formula  symmetry  system  method  remark  result
a-InGaZnO (In:Ga:Zn = 4:2:3)  -  In atom (neighbours O at 2.01, 2.07, 2.08 and 2.58 Å; H at 1.89 Å; nearest metal Ga at 3.07 Å; 1.89 Å from the defect) at an O vacancy holding one H (charge +1; as H on metal; the missing O was bonded to 2 In and 2 Zn; nearest metals In at 2.0 Å, Zn at 2.2 Å, In at 2.3 Å, Zn at 2.6 Å and In at 3.4 Å)  r²SCAN  not checked against measurements; a learned potential made the glass; without the cell's charged background, about 0.2 eV higher per unit of positive charge; with the core hole its sign may differ  initial-state In 1s binding-energy shift (relative to its element's mean in the defect-free film) 0.59 eV; initial-state In 1s binding-energy shift (relative to the same atom without the defect) 0.28 eV
Cl-covered Mo(110) (3.6 Cl atoms per nm² on the terrace)  -  etch step *MoCl3 + *Cl → MoCl4(g) (the Mo is an adatom, and takes Cl from the terrace), surface unit cell of 1.12 nm²  r2SCAN+rVV10  -  zero-point correction to the activation barrier -0.02 eV
Pt on S's site in free-standing monolayer 2H-MoS2  -  -  r2SCAN+rVV10  -  most stable charge with Fermi level in mid gap 0.00 e
gas-phase reaction In(OtBu) → In + OtBu  -  -  a collision-limit estimate on CCSD(T)//PBE0-D3(BJ)  not checked against measurements; spin-orbit coupling is treated only roughly  log10 of an upper bound on the high-pressure rate constant in s⁻¹ (200 °C) -22.4; log10 of an upper bound on the high-pressure rate constant in s⁻¹ (300 °C) -15.6; log10 of an upper bound on the high-pressure rate constant in s⁻¹ (400 °C) -10.9
hydroxylated wurtzite ZnO(0001), with 5.6 bridging OH per nm²  -  etch step *Zn + *OH + HBr(g) → *Zn-Br + H2O(g) (HBr turning OH into H2O), 1.08 nm² supercell  rev-vdW-DF2//r2SCAN+rVV10  not checked against measurements; the polar slab has an unscreened field  reaction energy (from the separated reactants to the separated products) -1.16 eV; reaction energy (from the separated reactants to the separated products, at the best site found) -1.38 eV; reaction energy (from the separated reactants to the adsorbed products, before desorption) -2.20 eV
gas-phase reaction Ir(iPr-amd)(C2H4)2 → Ir(iPr-amd)(C2H4) + C2H4  -  iPr-amd: N,N'-diisopropylacetamidinato  a collision-limit estimate on PBE0-D3(BJ)  not checked against measurements  log10 of an upper bound on the high-pressure rate constant in s⁻¹ (200 °C) -2.5; log10 of an upper bound on the high-pressure rate constant in s⁻¹ (300 °C) 1.3; log10 of an upper bound on the high-pressure rate constant in s⁻¹ (400 °C) 4.0
gaseous GeBr3  -  -  ωB97M-V//PBE0-D3(BJ)  -  ground-state spin multiplicity 2
Si₂Ta  P6₂22  sodium diffusion via vacancies, Si sublattice, paired with V_Si, rich limits at the elemental references or the onset of spontaneous vacancy formation, other compounds not considered  PBEsol on r2SCAN geometries  the same calculation in r2SCAN missed its lab check; diffusion in real samples may be far faster  activation energy of diffusion with equilibrium vacancies (Ta-rich) 2.35 eV; activation energy of diffusion with equilibrium vacancies (Si-rich) 3.22 eV
reaction of adsorbed cyclo[CH(O)CH₂CH₂CHCHCH] with adsorbed O to adsorbed cyclo[CH(O)CH₂CHCHCHCH] and OH on Rh(111)  -  -  r2SCAN+rVV10//rev-vdW-DF2  not checked against measurements; the slab's lower magnetic state isn't used  reaction energy (each species adsorbed separately) 0.03 eV
Al(CH₃)₃/θ-CuAl₂(001) (Al termination, Cl precoverage 8.2 nm⁻²)  -  1.46 nm² surface supercell  rev-vdW-DF2  this method missed its lab check on clean surfaces; the surface itself rearranges  adsorption energy (negative if bound) -0.66 eV
a-InGaZnO (In:Ga:Zn = 1:1:2)  -  O atom (bonded to 1 In, 1 Ga and 2 Zn at 1.91 to 2.15 Å) (the lower in coupling of 2 such), melt-quench model no. 4, without defects  HSE06 on r2SCAN geometries  such values missed their lab check; a learned potential made the glass  quadrupole coupling C_Q of ¹⁷O -3.18 MHz
wurtzite Al0.67Sc0.33N with Ti on 2.08% of the cation sites and C on 2.08% of the anion sites  -  stress-free, one quasi-random Al31Sc16TiCN47 cell, uniform polarization reversal through the layered hexagonal structure  HSE06 on r2SCAN+rVV10 geometries  not checked against measurements  switching barrier 74.9 meV per formula unit
low-density non-crystalline InGaZnO₄ (mass density 5.53 g/cm³)  -  In atom (bonded to 5 O; 3.64 Å from the defect) at an O vacancy (charge 0; the missing O was bonded to 1 In, 1 Ga and 1 Zn; nearest metals Ga at 1.6 Å, In at 1.8 Å, Zn at 1.9 Å, Zn at 3.1 Å and Zn at 3.1 Å)  LAK on r2SCAN geometries  such values missed their lab check, which had only other elements; a learned potential made the glass; includes a lasting rearrangement of the glass  quadrupole coupling C_Q of ¹¹⁵In 182 MHz
aqueous cleavage of the Si-O bond of Si(CH3)3-OSi(OH)3 (a cluster model of a silylated oxide or low-k film) by acetic acid  -  explicit solvation by 3 further H2O, 1 mol dm⁻³ etchant, by an associative mechanism  ωB97M-V/C-PCM//B3LYP-D4  this method missed its lab check  Gibbs energy barrier at 25 °C (largest rise from the reactants or any minimum reached first) 140.2 kJ/mol; log10 of the Eyring rate per bond in s⁻¹ (25 °C, 1 mol/L of etchant) -11.8
clean (0001) facet of α-Al₂O₃  -  ligand transfer O* + BBr3 → O-BBr2* + Br*, which hands Br to a top Al atom (originally bonded to 3 O), surface unit cell of 1.37 nm²  r2SCAN+rVV10  -  zero-point correction to the activation barrier (from the adsorbed state) -0.01 eV; zero-point correction to the transition-state energy (relative to the separated reactants) -0.02 eV; zero-point correction to the adsorption energy before reaction 0.01 eV; zero-point correction to the reaction energy (from the separated reactants to the product) 0.02 eV
silicon (100) surface in the 2×1 reconstruction with one fluorine atom at each end of every dimer  -  etch step (*O)(*Si)(*SiF)SiF + HF(g) → (*O)(*Si)SiF2 + *SiHF (HF breaking the Si-Si dimer bond; O inserted in one of its back bonds), 1.18 nm² supercell  transition-state theory on HSE06-D3(BJ)//r2SCAN+rVV10 with a CCSD(T) cluster correction  r2SCAN+rVV10 missed its lab check on barriers  log10 of the rate of crossing the barrier in s⁻¹ (from the gas at 1 Torr, per free site, 25 °C) -21.9; log10 of the rate of crossing the barrier in s⁻¹ (from the gas at 1 Torr, per free site, 250 °C) -11.1; log10 of the rate of crossing the barrier in s⁻¹ (from the gas at 1 Torr, per free site, 600 °C) -5.3; log10 of the rate constant of crossing the barrier in s⁻¹ (from the adsorbed state, 25 °C) -17.2; log10 of the rate constant of crossing the barrier in s⁻¹ (from the adsorbed state, 250 °C) -4.7; log10 of the rate constant of crossing the barrier in s⁻¹ (from the adsorbed state, 600 °C) 1.9